Calculated properties

With r2SCAN, we obtain for an O atom (bonded to 1 In, 1 Ga and 1 Zn; 2.53 Å from the defect) at an O vacancy holding two H (charge 0; as two H on metals; the missing O was bonded to 1 In, 1 Ga and 2 Zn; nearest metals Ga at 1.8 Å, Zn at 2.0 Å, In at 2.2 Å, Zn at 2.3 Å and In at 3.6 Å) in melt-quenched amorphous InGaZnO4 (quench rate 270 K/ps) (remark: such values missed their lab check; a learned potential made the glass; the sign means little, as η is near 1) a ¹⁷O C_Q of -4.45 MHz and a quadrupole asymmetry parameter η of 0.93.